Computed values

r²SCAN predicts that VCr$_4$Ga (#12) has a bulk modulus K of 111 GPa.

r²SCAN gives Ca2Rh2ZnAl (Ibam) a bulk modulus K of 62 GPa.

r²SCAN predicts that AgCuAl$_2$O$_4$ (#187) has a bulk modulus K of 181 GPa.

r²SCAN predicts that La8Ir3PdAu4 (R-3m) has a bulk modulus K of 65 GPa.